DFT results

* Ca$_3$CuIrO$_6$ (C2/c, #15): r²SCAN bulk modulus B 118 GPa
* Ru$_2$TaIn (P4/mmm, #123): r²SCAN distance between the nearest ruthenium and tantalum atoms 2.69 Å, distance between the nearest ruthenium and indium atoms 2.82 Å